Calculated properties

## BiSnIn [I4mm, No. 107]
DFT (r2SCAN) results
E_form: 0.16 eV atom⁻¹

## SrBa2O3 [Fddd, No. 70]
MACE-MPA-0 (machine-learned potential) results
E_form: -2.66 eV atom⁻¹